vanadium(II) phosphate (P2_1/c, No. 14) was studied in r²SCAN+U and HSE06, where its highest polar longitudinal optical phonon frequency equals 1171 cm-1.

Within r²SCAN+U and HSE06, ZnNi2AsO6 (P1) is found to have a highest polar longitudinal optical phonon frequency of 722 cm-1.

Within DFT (r2SCAN), Sr2ScAlS5 (Cmc21) is found to have a highest polar longitudinal optical phonon frequency of 522 cm-1.

HfGd2O5 (C2/c, No. 15) was studied in r²SCAN and HSE06, where its highest polar longitudinal optical phonon frequency equals 691 cm-1.

clinoenstatite (MgSiO3) (P21/c) was studied in DFT (r2SCAN), where its highest polar longitudinal optical phonon frequency equals 1155 cm-1.

AgCaSb (Pnma, No. 62) was studied in DFT (r2SCAN), where its highest polar longitudinal optical phonon frequency equals 211 cm-1.

AgSO4·H2O (P-1, No. 2) was studied in r²SCAN and HSE06, where its highest polar longitudinal optical phonon frequency equals 3406 cm-1.

Within r²SCAN and r²SCAN+rVV10, ordered Mg0.5Cd0.5Se (Pmc2_1, No. 26) is found to have a highest polar longitudinal optical phonon frequency of 325 cm-1.

Within DFT (r2SCAN), BaSnAs2O8 (P-3, No. 147) is found to have a highest polar longitudinal optical phonon frequency of 925 cm-1.

CdBeGe2P4 (I-4, No. 82) was studied in DFT (r2SCAN), where its highest polar longitudinal optical phonon frequency equals 529 cm-1.

ReTb3O7 (Amm2, No. 38) was studied in r²SCAN and HSE06, where its highest polar longitudinal optical phonon frequency equals 814 cm-1.

Cs3SbO3 (P2_13, No. 198) was studied in r²SCAN and r²SCAN+rVV10, where its highest polar longitudinal optical phonon frequency equals 672 cm-1.